Cu4 Mn1 Pt5 (Pmma, orthorhombic) | r²SCAN (remark: elastically unstable) | density 15.6 g/cm³
KMgPO₄·6H₂O (Pmn2₁, orthorhombic) | r²SCAN+rVV10 | density 1.94 g/cm³
β-quartz BeF₂ | r²SCAN | density 2.15 g/cm³; vs measured: BeF2 (amorphous): density 1.986 g/cm³ (298 K)
La5 Mg4 Sn1 (P4/mmm, tetragonal) | r²SCAN (remark: elastically unstable) | density 4.80 g/cm³